Compound, Space group, Theory, Result
Bi2 Mg1 Sr2, Cmc2_1, DFT-r2SCAN, computed bandgap energy 1.02 eV
As1 N3 Nb2 Ta2, Pmm2, HSEsol, computed bandgap energy 0.38 eV
TePBr, P3m1, rev-vdW-DF2, bulk modulus 32 GPa
Ag3 Cu2 La1, P6/mmm, SevenNet-l3i5 (machine-learned potential), shear modulus (VRH average) 26.88 GPa; Young's modulus E in the Hill approximation 72.63 GPa; single-crystal elastic constant C11 113.4 GPa; single-crystal elastic constant C12 62.77 GPa; single-crystal elastic constant C13 64.91 GPa; single-crystal elastic constant C33 119.6 GPa